Calculated properties

CsBi6NiGe4Te18 (space group P-3m1) by r²SCAN+rVV10 => energy of formation -0.18 eV per atom